Simulation summary

When a (0001)-oriented surface of 4H-Ge (H-terminated 19.7 Å slab) is calculated with HSEsol, the computed bandgap is 0.72 eV.
We ran PBEsol on the (11-20) surface of WSiC2 (P3m1) (6.2 Å film) and found that its computed bandgap is 0.00 eV.
When ordered Ta0.5Nb0.5P (Cm) is calculated with HSE06, the computed bandgap is 0.00 eV.
We ran revTPSS on a (110)-oriented surface of zincblende Si0.5Ge0.5 (H-terminated 3.9 Å slab) and found that its computed bandgap is 2.21 eV. Measurements on Si0.5Ge0.5 (alloy, amorphous) find an optical gap of 1.43 eV (film, hydrogenated a-Si,Ge:H, about 50 at.% Ge, magnetron sputtered, Tauc plot).